Within RPA@r2SCAN, infinite-layer SrNiO$_{2}$ (remark: doubtful: it includes the strain energy of another functional's geometry) is found to have a formation energy from the elements of -1.97 eV/atom.